Compound & System & Theory & Remark & Length of the shortest adsorbate-to-surface S-Sr bond [Å] \\
\hline
EtSH adsorbed on bare tetragonal SrTiO3(001), SrO-ended & molecular adsorption, coverage 0.83 nm⁻² & r²SCAN+rVV10 & the real surface's reconstruction is left out; at best metastable, as a reacted form is lower in r2SCAN+rVV10 & 3.18 \\